the activated complex in the gas-phase protolytic reaction between BBr2NH2 and NH3 that yields BBr(NH2)2 and HBr (on the singlet surface) was studied in ωB97X-D3(BJ), where its B-Br distance (breaking bond) equals 2.83 Å, its B-Br Mayer bond order (breaking bond) equals 0.39, its H-N distance (breaking bond) equals 1.08 Å, its H-N Mayer bond order (breaking bond) equals 0.74, its B-N distance (forming bond) equals 1.55 Å and its B-N Mayer bond order (forming bond) equals 0.98.